Simulation summary

crystal; space group; system; functional; remark; result
uncovered (110) surface of SnO2 with the rutile structure; -; ordered monolayer of the thiol C7H8S (R-SH → RS* + H*, R = benzyl, H* on a surface anion), 2.33 molecules/nm², 1 per cell; optB88-vdW on rev-vdW-DF2 geometries; "this kind of calculation missed its lab check; sensitive to the slab's thickness; such changes were mostly too negative"; work function shift relative to the uncoated surface, from the vacuum potential step in the absence of band bending -0.93 eV
gas-phase oxidative addition WCp2 + CH4 → WH(CH3)Cp2; -; -; transition-state theory with Eckart tunneling on r2SCAN-D4//ωB97X-D3(BJ); "the same calculation in ωB97M-V missed its lab check on rates; needs a change of spin, so may be far slower; may be far slower at low pressure; a path in another spin may be far faster; strong spin-orbit coupling is left out"; "log10 k (k in cm³ molecule⁻¹ s⁻¹, 100 °C, triplet path, high-pressure limit) -34.0; log10 k (k in cm³ molecule⁻¹ s⁻¹, 200 °C, triplet path, high-pressure limit) -29.3; log10 k (k in cm³ molecule⁻¹ s⁻¹, 300 °C, triplet path, high-pressure limit) -26.2; log10 k (k in cm³ molecule⁻¹ s⁻¹, 400 °C, triplet path, high-pressure limit) -24.0"
otherwise H-covered Si(110); -; "band of the symmetric B-Cl stretch of Cl bonded to B (mixed with the motion of the slab's own bonds; Si-B stretch of B bonded to two Cl and Si; the lower in wavenumber of 2 such; one mode per cell) at the reacting site after the step BCl3(g) → BCl2* + Cl* (at two bonded surface atoms (bare Si and bare Si)), 1.3 nm² cell"; rev-vdW-DF2; the product may have lower forms; bond length averaged over the stretching bonds 1.755 Å
free-standing (0001)-cut membrane of corundum-structured Al2O3 (R-3c) comprising 7 cationic layers; -; Miller indices w.r.t. a = 4.8, b = 4.8, c = 13.0 Å, 2 by 2 supercell, clean, 1 V_O and 2 Mg_Al per 78 Å², subsurface dopants (cation layer 2); r2SCAN+rVV10; this method missed its lab check; Mg segregation energy relative to the central layer of the film, negative for favorable segregation -0.104 eV per Mg
bixbyite indium oxide; Ia-3, #206; Te_O center, net magnetization 0 μB (q = +4), 1 μB (q = +3); HISS; "it has rearranged away from the named sites; one charge is never the lowest (negative U); such values missed their lab check"; "structural relaxation energy of the q = +4 state from the atomic positions of the q = +3 state 1.41 eV; Huang–Rhys factor in charge state +4, starting from the geometry of charge state +3 58; effective phonon frequency ħΩ for charge state +4 in the +4/+3 configuration coordinate diagram 22 meV; effective phonon frequency ħΩ for charge state +3 in the +4/+3 configuration coordinate diagram 23 meV"
a-In–Ga–Zn–O with cation ratio In:Ga:Zn = 1:3:2; -; "O atom (bonded to 2 Ga and 1 Zn; 4.00 Å from the defect) at interstitial H (charge +1; as a hydroxyl; nearest metals Ga at 2.3 Å, Ga at 2.4 Å, Zn at 2.5 Å, Zn at 2.9 Å and Ga at 3.1 Å)"; DFT-r2SCAN; "such values missed their lab check; a learned potential made the glass; includes a lasting rearrangement of the glass"; "C_Q (e²qQ/h) of ¹⁷O 5.50 MHz; η (EFG) 0.26"
short-circuited MIM structure (insulator: wurtzite ZnO(0001), electrodes: CoAl(110)); -; 8 cation planes thick, CsCl-type CoAl strained to fit the film, single domain; r2SCAN+rVV10; "the same calculation in HSE06 missed its lab check; an interface reacted; carriers spilled into the film in r2SCAN+rVV10, so barriers and fields reflect a pinned band edge, not the interface"; "electron Schottky barrier height with polarization pointing away from the interface -0.99 eV; n-type SBH (polarization into the interface) 0.21 eV; hole Schottky barrier height with polarization pointing away from the interface 2.18 eV; hole injection barrier at the electrode to which the polarization points 0.97 eV"
hydroxylated monoclinic HfO2(001), with 7.6 bridging OH per nm²; -; "surface Hf atom (bonded to 6 O, and to N of the adsorbate; 1.1 Å below the adsorbate-free surface's top heavy atom; one of 2 alike) beside the adsorbed product of the step O-H* + Ta(NMe2)5 → O-Ta(NMe2)4* + HNMe2, coverage 0.95 per nm²"; r2SCAN on r2SCAN+rVV10 geometries; the product may have lower forms; "ground-state Bader charge of Hf 2.61 e; Hf Bader charge (core-hole state, incl. hole charge) 2.73 e; range of initial-state Hf 4f7/2 core-level shifts among like atoms (max − min) 0.13 eV"